ThPb (I41/amd), (112) surface by r2SCAN meta-GGA → adsorption energy of whole NH3 in r2SCAN -0.98 eV
mercury cadmium manganese telluride Hg₈Cd₃MnTe₁₂ (P1), (1 1 1) surface by r2SCAN+rVV10 → surface energy 0.37 J/m²
scandium germanide ScGe₃ (Cmcm) by r2SCAN meta-GGA → net magnetic moment 0.00 μB per atom
niobium nitride Nb₃N₂ (R3̄c) by r2SCAN+rVV10 → density 8.24 g/cm³, energy above competing phases 32 meV/atom, cohesive energy 7.18 eV/atom, states at Fermi level 0.50 per eV per atom
barium silver hafnium selenide Ba₂Ag₂HfSe₅ (C2/m) by r2SCAN+rVV10 → net magnetic moment 0.00 μB per atom
HgAg₂GeS₄ (Pna2₁) by r2SCAN meta-GGA → net magnetic moment 0.00 μB per atom
columbite Ta₂CdO₆ by r2SCAN meta-GGA → formation energy -2.75 eV per atom
MoPt₅ intermetallic (Cmmm) by r2SCAN meta-GGA → bulk modulus 271 GPa
iron titanium sulfide FeTi₁₅S₃₂ (Cm) by r2SCANh → theoretical band gap 0.36 eV
Ba2NbN3 (C2/c) by r2SCAN meta-GGA → density 5.62 g/cm³, energy above competing phases -116 meV/atom, cohesive energy 5.39 eV/atom
NiCu₂SiO₅ (C2/m) by r2SCANh → largest atomic moment 1.71 μB, magnetisation 0.00 T, lead of parallel spins over the best other order -2 meV per magnetic atom
aluminum vanadium telluride AlV₄Te₈ (F4̄3m) by r2SCAN+rVV10 → theoretical least direct gap 0.14 eV
BiAlS3 (Ama2), interstitial P by the study of a defect in DD-RSH-CAM (with r2SCAN+rVV10's lattice and size correction) → defect's donor level by DD-RSH-CAM, below the conduction-band bottom 1.67 eV, defect's acceptor level by DD-RSH-CAM, above the valence-band top 1.35 eV, defect's deepest level by DD-RSH-CAM, from the nearer band edge 1.35 eV
gold bismuth phosphide Au₄BiP₁₀ (R3m) by r2SCAN meta-GGA → bulk modulus 89 GPa
Re₆TlSe₈Cl₃ (P1̄), As-on-Se substitution by the study of a defect (r2SCAN+rVV10, along one configuration coordinate) → defect's Huang-Rhys factor 5.7, room-temperature width of the acceptor's emission band 0.21 eV
Sc₄Pt₃Cu intermetallic (Pm) by r2SCAN meta-GGA → net magnetic moment 0.00 μB per atom
NaBC (P63/mmc) by r2SCAN+rVV10 → shear modulus 121 GPa, Young's modulus 285 GPa
Co2GeO4 (Fd-3m) by HSE06 hybrid DFT → formation energy -1.63 eV per atom
WYSrBaO₆ (P1̄) by r2SCAN+rVV10 → formation energy -3.16 eV per atom
La₃CaO₄Se₃ (Amm2), (0 1 3) surface by r2SCAN meta-GGA → adsorption energy of whole H2 in r2SCAN -0.07 eV
CuNbO3F (P-1) by r2SCAN+U → theoretical least direct gap 2.26 eV, theoretical band gap with spin-orbit coupling 2.24 eV
barium lanthanum silver telluride BaLaAgTe₃ (Pnma) by HSE06 hybrid DFT → complexity factor of the holes in HSE06 0.9, hole mass in HSE06, in the lightest direction 0.43 mₑ, hole mass in HSE06, in the heaviest direction 0.70 mₑ, least vertical distance from the holes' band to the next, near its edge, in HSE06 0.02 eV, assured complexity factor of the holes in HSE06 0.9, assured density-of-states mass of the holes in HSE06 0.53 mₑ
titanium vanadium oxide Ti₂VO₅ (C2/c) by r2SCAN+U+rVV10 → net magnetic moment 0.00 μB per atom
TiCoBi intermetallic (F4̄3m), (1 1 1) surface, nonmagnetic calculation by r2SCAN+rVV10 (remark: may be polar) → surface energy 1.93 J/m²
SF₇B (Pnma) by r2SCAN meta-GGA → electronic permittivity by r2SCAN 2.01
MoGa₂ intermetallic (Cmcm) by r2SCAN meta-GGA → formation energy -0.18 eV per atom
ZrK₁₆Si₇Se₈S₁₆ (Cm) by r2SCAN+rVV10 → net magnetic moment 0.00 μB per atom
La₂Au₁₇ intermetallic (R3̄m) by r2SCAN meta-GGA → formation energy -0.33 eV per atom
Cd₇HgBe₈Si₁₆As₃₂ (I4̄) by r2SCANh → net magnetic moment 0.00 μB per atom
calcium gold arsenide CaAuAs (P6₃/mmc) by r2SCAN meta-GGA → shear modulus 32 GPa, Young's modulus 83 GPa
VCoAl intermetallic (Cmcm) by DFT (PBEsol) → shear modulus 115 GPa, Young's modulus 288 GPa
KScTe2 (R-3m) by r2SCAN+rVV10 → bulk modulus 35 GPa